r2SCAN+rVV10 run on monoclinic K2Ti5O8N2 (C2/m) finished: shear modulus = 52 GPa, Young modulus = 131 GPa
DD-r2SCANH with spin-orbit coupling run on rhombohedral BaSiF6 (barium fluosilicate) (R-3) finished: calculated energy gap = 14.20 eV
r2SCAN run on cubic PmPt6Bi (Fm-3m) finished: formation enthalpy = -0.45 eV per atom
HSE06 run on Ag2Fe2TeSe3 (C2) finished: magnetization M = 0.00 μB per atom
HSE06 run on AsSBr (P21/c) finished: calculated lowest direct bandgap = 2.99 eV
the Wannier-Mott model (on r2SCAN's masses and permittivity) run on orthorhombic La2NbSiN5 (Ima2) (remark: by the Wannier-Mott model) finished: calculated exciton binding energy included in the optical gap = 0.05 eV
PBEsol+DMFT at 600 K with a fixed double counting, paramagnetic run on cubic Ti3SnH (Pm-3m), double counting: fixed, kelvin: 600 finished: charge gap of the paramagnetic DMFT solution = 0.0 eV, mass renormalisation factor within DMFT = 1.3, DMFT electronic specific heat coefficient per formula unit = 22.7 mJ/(mol K²), maximum single-axis long-lived local moment of the paramagnetic phase from DMFT = 0.3 μB, maximum instantaneous local moment along a single axis (DMFT) = 1.66 μB
RPBE run on cubic LuPt2In (Fm-3m), compare: structure finished: GGA-RPBE energy gap = 0.00 eV
r2SCAN+U+rVV10 fit to orders, mean field run on trigonal Cs3Fe2Cl9 (P-3m1) finished: Néel temperature in the mean-field approximation from a fit to the energies of magnetic configurations = 218 K
r2SCAN run on tetragonal TiTc2Ga (P4/mmm) finished: atomic volume = 14.6 Å³/atom
r2SCAN+rVV10 run on Rb2Cr3Te2S2 (Fmm2) (remark: the magnetic order is undecided) finished: largest atom-resolved magnetic moment = 3.31 μB, magnetisation μ0M = 0.00 T, E(lowest non-FM order) − E(FM) = -220 meV per magnetic atom
HSEsol run on rhombohedral Sr2AsI (R-3m) finished: atomic volume = 35.0 Å³/atom